Computed values

crystal & symmetry & system & method & remark & result \\
\hline
Ta-V-Co compound TaV₂Co₅ & I4/mmm & (100) surface, 7.2 Å thick film & r2SCAN & - & theoretical electronic band gap 0.00 eV \\
Mo2IrCo & P4/mmm & (110) surface, 5.7 Å film & PBEsol & - & work function φ 4.61 eV \\
HgCu₂GeSSe₃(010) & Cm & 16.1 Å thick film & LDA & - & electron affinity χ 5.13 eV \\
Co-V compound CoV & Pm3̄m & Al(Co) center, site fraction 1/16 & PBEsol & - & N(E) within ~0.4 eV of E_F 1.238 states/eV per atom; spin polarization near E_F 36.06 %; net spin magnetisation per cell 28.46 μB; maximum site-projected spin moment 1.284 μB \\
OsO₂BrCl & Fmm2 & - & rev-vdW-DF2 & doubtful: it relaxed to a cell whose proportions differ from the given one's by over 8% & heat of formation -0.80 eV per atom \\
Ca-Ni-Pd-Ga compound CaNi₂Pd₂Ga₆ & Amm2 & - & OFR2 & - & N(E) within ~0.4 eV of E_F 0.371 states/eV per atom; energy of mixing ΔE_mix (reference states: CaPd₄Ga₆ and CaNi₄Ga₆, both in space group P6̄m2) -5.893 meV atom⁻¹ \\
Ca5InSi2 & Fmmm & neutral N interstitial, 32-atom cell, from the pure elements & r2SCAN+SOC & doubtful: it includes the strain energy of another functional's geometry & energy of formation -1.29 eV \\
actinium zinc vanadium nitride AcZn₂VN₄ & I4̄2m & Zn(N)× center, periodic cell with 32 atoms & r2SCAN0 & doubtful & theoretical maximum gap around the Fermi energy 1.401 eV \\
Ge₃SnPb₄ & Cm & - & r2SCAN & - & mass density 7.251 g/cc; average nearest-neighbor distance 2.663 Å; a-axis length 9.124 Å; lattice constant b 9.004 Å; c lattice constant 7.927 Å; conventional unit cell angle β 125.0 ° \\
thortveitite-type Sc₂Ge₂O₇ & - & - & HSEsol & - & theoretical maximum gap around the Fermi energy 6.250 eV; theoretical energy gap between occupied and unoccupied states 6.250 eV \\
Sr2HgGe & Fm-3m & (110) surface, 13.6 Å film & r2SCAN+SOC & - & surface energy γ 0.64 J/m² \\
zirconium cobalt phosphide ZrCo₂P₂ & P3̄m1 & (112̄0) surface, 5.4 Å thick film & HSE06 & - & theoretical electronic band gap 0.00 eV \\
Ca-Pd-Ag compound Ca₃PdAg₂ & P4/mmm & Ni(Pd) center, site fraction 1/4 & r2SCAN & - & N(E) within ~0.4 eV of E_F 0.564 states/eV per atom \\
potassium scandium ruthenium oxide KScRu₂O₆ & Imm2 & (100) surface, 8.4 Å thick film & r2SCAN & - & average nearest-neighbor distance 2.016 Å; geometric slab thickness excluding atomic radii 7.859 Å; minimum interatomic distance 1.882 Å \\
InCuSTe & Cc & - & r2SCAN+rVV10 & - & electron band mass 0.07 m_e \\
ScRh6As4 & P-6m2 & neutral Rh vacancy (11-fold site), 33-atom cell & TPSS & - & N(E) within ~0.4 eV of E_F 0.523 states/eV per atom \\